amorphous ternary oxide containing indium and zinc in a mole ratio of 2 to 1, In atom (bonded to 6 O; to 5 O without the defect; 2.92 Å from the defect) at interstitial H (charge +1; as a hydroxyl; nearest metals Zn at 2.3 Å, Zn at 2.4 Å, In at 2.7 Å, Zn at 2.9 Å and In at 2.9 Å) by r²SCAN (remark: such values missed their lab check, which had only other elements; a learned potential made the glass) -> quadrupole coupling C_Q of ¹¹⁵In -168 MHz, field-gradient asymmetry η 0.67